When the etch step H(g) → H (on the site's own Ge), with the surface's Ge-Ge parted (the first reaction of H• near the Ge-Ge back bond of (*Ge)(*GeF)GeF2; once the site has reacted with 1 F2) on Ge(110), with one F on each top Ge atom (1.36 nm² cell) is calculated with r²SCAN+rVV10, the zero-point contribution to the reaction energy, referenced to the separated reactants and taken to the product is 0.21 eV.